diamond cubic Si (space group No. 227), Mn interstitial (Mn_{i}), total magnetization (μB): 5 for q = +2, 4 for q = +1 | DD-r2SCAN (remark: such values missed their lab check) | emission linewidth at 0 K for electron capture by the +2 charge state 0.10 eV | emission FWHM at 0 K for hole capture in charge state +1 0.11 eV
monoclinic ZrO2 (space group P21/c), interstitial F, charge -1, atom: O with 3 Zr at 2.07 to 2.14 Å, 1 F at 2.28 Å and 2 O at 2.48 to 2.65 Å, 2.3 Å from the defect | r2SCAN ΔSCF (remark: such values missed their lab check) | O 1s XPS chemical shift vs. the equivalent site in the defect-free crystal -0.53 eV | O 1s core-level binding energy shift relative to the average over O sites in the perfect crystal -0.76 eV | initial-state contribution to the O 1s core-level shift relative to the same site in the perfect crystal -0.49 eV | core-hole screening component of the oxygen 1s XPS chemical shift vs. the same crystallographic site in the defect-free crystal -0.04 eV